Calculated properties

Formula; Space group; Case; Functional; Remark; Result
YSi2; P6/mmm; +1.2% uniaxial strain along [1-100]; r²SCAN; -; "D(E) averaged from about 0.2 eV below to about 0.2 eV above EF 0.536 states/eV per atom; avg. Fermi velocity vF 7.307 10⁵ m/s; σ_uniaxial (tensile > 0) -2.195 GPa"
Ir2CoNi; C2/m; +1.5% uniaxial strain along [100]; r²SCAN; -; "D(E) averaged from about 0.2 eV below to about 0.2 eV above EF 0.975 states/eV per atom; avg. Fermi velocity vF 3.972 10⁵ m/s; spin polarization near EF -22.39 %; largest single-site spin moment (m_max) 2.114 Bohr magnetons; E_strained − E_unstrained 3.505 meV/atom; σ_uniaxial (tensile > 0) 5.840 GPa"
Zr3Al; Pmmn; on the lattice of Zr3Sn; optB86b-vdW; doubtful: the average over energy may be far from the value at the Fermi level itself, and can even change the other way; D(E) averaged from about 0.2 eV below to about 0.2 eV above EF 1.005 states/eV per atom
WMn2Pt; P4/mmm; -0.8% uniaxial strain along [110]; GGA-PBEsol; -; "D(E) averaged from about 0.2 eV below to about 0.2 eV above EF 0.770 states/eV per atom; avg. Fermi velocity vF 3.850 10⁵ m/s; spin polarization near EF -31.24 %; largest single-site spin moment (m_max) 1.120 Bohr magnetons; E_strained − E_unstrained 1.102 meV/atom; σ_uniaxial (tensile > 0) -3.443 GPa"
Nb5Mo3; P4/mmm; +1% biaxial strain in the (100) plane; GGA-PBEsol; -; "D(E) averaged from about 0.2 eV below to about 0.2 eV above EF 0.763 states/eV per atom; E_strained − E_unstrained 4.516 meV/atom; average in-plane stress (σxx + σyy)/2 (tensile > 0) 4.146 GPa"
BaRh2GeAs; I4mm; -; HISS+SOC; -; D(E) averaged from about 0.2 eV below to about 0.2 eV above EF 0.295 states/eV per atom
TiTa2W5; I4/mmm; -; LDA; -; D(E) averaged from about 0.2 eV below to about 0.2 eV above EF 0.809 states/eV per atom
Co2HfSi2; I4/mmm; +2.4% shear strain between [100] and [001]; AM05; -; "D(E) averaged from about 0.2 eV below to about 0.2 eV above EF 0.511 states/eV per atom; E_strained − E_unstrained 2.880 meV/atom; shear stress 2.973 GPa"
Ti6In2N; P-3m1; -; LDA; -; D(E) averaged from about 0.2 eV below to about 0.2 eV above EF 1.273 states/eV per atom
Ba2Ir2CuRhB4; C222; -; r2SCAN+rVV10; -; D(E) averaged from about 0.2 eV below to about 0.2 eV above EF 0.438 states/eV per atom
L12 TiRh3; -; -; optB88-vdW; -; "D(E) averaged from about 0.2 eV below to about 0.2 eV above EF 0.944 states/eV per atom; avg. Fermi velocity vF 4.014 10⁵ m/s"
YZnGa2Al4; P4/mmm; -; LDA; -; D(E) averaged from about 0.2 eV below to about 0.2 eV above EF 0.452 states/eV per atom